beta-Ga2O3 in C2/m, Ta on Ga's site, in its lowest form at each charge by r2SCAN meta-GGA (remark: not checked against measurements) -> relaxation volume (charge +1, Fermi level at the valence band top) 6.7 Å³, relaxation volume (charge +1, Fermi level at the conduction band bottom) 13.9 Å³
disilicon dinitride oxide in Cmc2_1, no. 36, complex of the H interstitial and F substituting for O, minimum-energy configuration at every charge state by HSE06 hybrid DFT (remark: not checked against measurements) -> relaxation volume (charge -2, Fermi level at the valence band top) 2.6 Å³, relaxation volume (charge -2, Fermi level at the conduction band bottom) -15.9 Å³, slope of the formation energy with tensile biaxial strain in the (001) plane (charge -2, Fermi level at the valence band top) 19 meV/%, slope of the formation energy with tensile strain under uniaxial stress along [100] (charge -2, Fermi level at the valence band top) 4 meV/%
4H-silicon carbide, Be substituting for C, minimum-energy configuration at every charge state by r2SCAN meta-GGA (remark: the same atoms are lower as another defect; the spin is unsure; not checked against measurements) -> relaxation volume (charge 0) 9.4 Å³, slope of the formation energy with tensile biaxial strain in the (001) plane (charge 0) -152 meV/%, slope of the formation energy with tensile strain under uniaxial stress along [100] (charge 0) -61 meV/%
theta-tantalum nitride, complex of a N monovacancy and F substituting for N, at the global minimum of its migration energy profile by RPBE (remark: a rival form or path lies close; a doubtful electronic state; not checked against measurements) -> relaxation volume 3.9 Å³
HfO2 in Pca21, interstitial Cu, in the lowest form on its migration path by r2SCAN meta-GGA (remark: not checked against measurements) -> relaxation volume (charge +1, Fermi level at the valence band top) 9.0 Å³, relaxation volume (charge +1, Fermi level at the conduction band bottom) 10.8 Å³
zinc blende Si0.5Ge0.5 in F-43m, no. 216, vanadium interstitial, ordered alloy, lowest-energy configuration for each charge state by DD-r²SCAN (remark: not checked against measurements) -> relaxation volume (charge +2, Fermi level at the valence band top) 10.6 Å³, relaxation volume (charge +2, Fermi level at the conduction band bottom) 5.3 Å³, slope of the formation energy with tensile biaxial strain in the (001) plane (charge +2, Fermi level at the valence band top) -74 meV/%, slope of the formation energy with tensile strain under uniaxial stress along [110] (charge +2, Fermi level at the valence band top) -36 meV/%
alpha-quartz silica in P3_221, no. 154, complex of a Si monovacancy and F substituting for O, minimum-energy configuration at every charge state by HSE06 hybrid DFT (remark: not checked against measurements) -> relaxation volume (charge 0) 0.4 Å³
MgO in Fm-3m, vacancy of Mg, in its lowest form at each charge by HSE06 hybrid DFT (remark: not checked against measurements) -> relaxation volume (charge -2, Fermi level at the valence band top) 4.7 Å³, relaxation volume (charge -2, Fermi level at the conduction band bottom) -16.0 Å³, slope of the formation energy with tensile biaxial strain in the (001) plane (charge -2, Fermi level at the valence band top) -66 meV/%, slope of the formation energy with tensile strain under uniaxial stress along [110] (charge -2, Fermi level at the valence band top) -32 meV/%
face-centered cubic iridium, In substitutional by r2SCAN meta-GGA (remark: the same calculation in PBEsol missed its lab check) -> relaxation volume 4.7 Å³, slope of the formation energy with tensile biaxial strain in the (111) plane -163 meV/%, slope of the formation energy with tensile strain under uniaxial stress along [100] -48 meV/%
fluorite calcium fluoride, F monovacancy, minimum-energy configuration at every charge state by r2SCAN meta-GGA (remark: not checked against measurements) -> relaxation volume (charge -1, Fermi level at the valence band top) 8.7 Å³, relaxation volume (charge -1, Fermi level at the conduction band bottom) -2.1 Å³, slope of the formation energy with tensile biaxial strain in the (001) plane (charge -1, Fermi level at the valence band top) -70 meV/%, slope of the formation energy with tensile strain under uniaxial stress along [110] (charge -1, Fermi level at the valence band top) -18 meV/%
theta-copper dialuminide, In substituting for Cu by DFT (PBEsol) (remark: not checked against measurements) -> relaxation volume 17.4 Å³, slope of the formation energy with tensile biaxial strain in the (001) plane -119 meV/%, slope of the formation energy with tensile strain under uniaxial stress along [100] -39 meV/%
diamond cubic silicon, complex of the Ni interstitial and an Al substitutional, minimum-energy configuration at every charge state by DD-r²SCAN -> relaxation volume (charge 0) 11.0 Å³, slope of the formation energy with tensile biaxial strain in the (001) plane (charge 0, minimum over orientations) -102 meV/%, slope of the formation energy with tensile biaxial strain in the (001) plane (charge 0, maximum over orientations) -54 meV/%, slope of the formation energy with tensile strain under uniaxial stress along [110] (charge 0, minimum over orientations) -60 meV/%, slope of the formation energy with tensile strain under uniaxial stress along [110] (charge 0, maximum over orientations) 12 meV/%
β-Si3N4 in P63/m, Se on N's site, in its lowest form at each charge by r2SCAN meta-GGA (remark: not checked against measurements) -> relaxation volume (charge +1, Fermi level at the valence band top) 11.7 Å³, relaxation volume (charge +1, Fermi level at the conduction band bottom) 14.0 Å³, slope of the formation energy with tensile biaxial strain in the (001) plane (charge +1, Fermi level at the valence band top) -275 meV/%, slope of the formation energy with tensile strain under uniaxial stress along [100] (charge +1, Fermi level at the valence band top, minimum over orientations) -199 meV/%, slope of the formation energy with tensile strain under uniaxial stress along [100] (charge +1, Fermi level at the valence band top, maximum over orientations) 11 meV/%
ordered Hf0.5Zr0.5O2 in Pc, no. 7, complex of Si substituting for Hf and C substituting for O, ordered alloy, lowest-energy configuration for each charge state by HSE06 hybrid DFT (remark: not checked against measurements) -> relaxation volume (charge -2, Fermi level at the valence band top) 9.0 Å³, relaxation volume (charge -2, Fermi level at the conduction band bottom) 5.5 Å³, slope of the formation energy with tensile biaxial strain in the (001) plane (charge -2, Fermi level at the valence band top) -190 meV/%, slope of the formation energy with tensile strain under uniaxial stress along [100] (charge -2, Fermi level at the valence band top) -27 meV/%
hcp Ru in P63/mmc, interstitial N, in the lowest form on its migration path by r2SCAN meta-GGA (remark: a rival form or path lies close; the same calculation in PBEsol missed its lab check) -> relaxation volume 8.1 Å³
InGaZnO4 in P2/m, Si on Ga's site next to interstitial O, with its cations ordered, in its lowest form at each charge by r2SCAN meta-GGA (remark: not checked against measurements) -> relaxation volume (charge -1, Fermi level at the valence band top) 1.7 Å³, relaxation volume (charge -1, Fermi level at the conduction band bottom) -1.4 Å³, slope of the formation energy with tensile biaxial strain in the (001) plane (charge -1, Fermi level at the valence band top) -188 meV/%, slope of the formation energy with tensile strain under uniaxial stress along [100] (charge -1, Fermi level at the valence band top) -31 meV/%
α-aluminum oxide, complex of an Al monovacancy and Ga substituting for Al, at the global minimum of its migration energy profile by r2SCAN meta-GGA (remark: a rival form or path lies close; not checked against measurements) -> relaxation volume (charge -3, Fermi level at the valence band top) 9.0 Å³, relaxation volume (charge -3, Fermi level at the conduction band bottom) -14.8 Å³
bixbyite indium(III) oxide, Na substituting for In, minimum-energy configuration at every charge state by r2SCAN meta-GGA (remark: not checked against measurements) -> relaxation volume (charge 0) 2.2 Å³, slope of the formation energy with tensile biaxial strain in the (001) plane (charge 0, minimum over orientations) -90 meV/%, slope of the formation energy with tensile biaxial strain in the (001) plane (charge 0, maximum over orientations) 96 meV/%, slope of the formation energy with tensile strain under uniaxial stress along [110] (charge 0, minimum over orientations) -31 meV/%, slope of the formation energy with tensile strain under uniaxial stress along [110] (charge 0, maximum over orientations) 76 meV/%
carbon in Fd-3m, no. 227, S substitutional, minimum-energy configuration at every charge state by HSE06 hybrid DFT -> relaxation volume (charge 0) 8.2 Å³, slope of the formation energy with tensile biaxial strain in the (001) plane (charge 0, minimum over orientations) -731 meV/%, slope of the formation energy with tensile biaxial strain in the (001) plane (charge 0, maximum over orientations) -272 meV/%, slope of the formation energy with tensile strain under uniaxial stress along [110] (charge 0, minimum over orientations) -594 meV/%, slope of the formation energy with tensile strain under uniaxial stress along [110] (charge 0, maximum over orientations) -130 meV/%
wurtzite gallium nitride in P6_3mc, no. 186, complex of a N monovacancy and B substituting for Ga, minimum-energy configuration at every charge state by DD-r²SCAN (remark: not checked against measurements) -> relaxation volume (charge +1, Fermi level at the valence band top) -11.6 Å³, relaxation volume (charge +1, Fermi level at the conduction band bottom) -5.6 Å³, slope of the formation energy with tensile biaxial strain in the (001) plane (charge +1, Fermi level at the valence band top) 402 meV/%, slope of the formation energy with tensile strain under uniaxial stress along [100] (charge +1, Fermi level at the valence band top) 135 meV/%
α-germanium, Ca interstitial, at the global minimum of its migration energy profile by HSE06 hybrid DFT (remark: the same calculation in r2SCAN missed its lab check) -> relaxation volume (charge +2, Fermi level at the valence band top) 29.6 Å³, relaxation volume (charge +2, Fermi level at the conduction band bottom) 45.8 Å³
tungsten in Im-3m, no. 229, Al substitutional by RPBE (remark: the same calculation in PBEsol missed its lab check) -> relaxation volume -1.3 Å³, slope of the formation energy with tensile biaxial strain in the (110) plane 28 meV/%, slope of the formation energy with tensile strain under uniaxial stress along [100] 11 meV/%
baddeleyite (zirconium dioxide), O self-interstitial, minimum-energy configuration at every charge state by DD-r²SCAN (remark: not checked against measurements) -> relaxation volume (charge 0) 3.4 Å³, slope of the formation energy with tensile biaxial strain in the (001) plane (charge 0) -31 meV/%, slope of the formation energy with tensile strain under uniaxial stress along [100] (charge 0) -6 meV/%
diniobium nitride in P-31m, no. 162, Nb vacancy diffusion, self-diffusion by r2SCAN meta-GGA -> relaxation volume (in the lowest state) -3.9 Å³, relaxation volume (at the transition state) -1.2 Å³